According to rev-vdW-DF2, W3MoSe4Te4 [Cm] (+1% uniaxial strain along [100]) has a V/N of 23.5 Å³/atom.
According to r2SCAN+D3(BJ), anorpiment (As2S3) [P-1] (at 1 GPa) has a photon energy at which the absorption coefficient reaches 10 μm⁻¹ of 2.701 eV, a spectral reflectance at 589 nm of 26.83 %, a refractive index at 589 nm of 3.149, an extinction coefficient k at 589 nm of 0.010, a refractive index at 193 nm of 1.932 and an extinction coefficient k at 193 nm of 2.009. In experiments on As2S3 (amorphous) at ambient pressure, the refractive index is 2.4 (at 2000 nm).
At the r²SCAN level, tetragonal intermetallic NbW7 [P4/mmm] (uniaxial strain ε = +1.2% along [110]) shows an average transverse strain of -0.308 %.
At the PBEsol level, orthorhombic tungsten molybdenum vanadium carbide WMo3VC5 [Amm2] (uniaxial strain ε = -1% along [001]) shows a density of electronic states g(E) within roughly 0.2 eV on either side of the Fermi level of 0.381 states/eV per atom, an elastic strain energy of 1.744 meV/atom and a uniaxial stress (+ tensile, − compressive) of -4.999 GPa.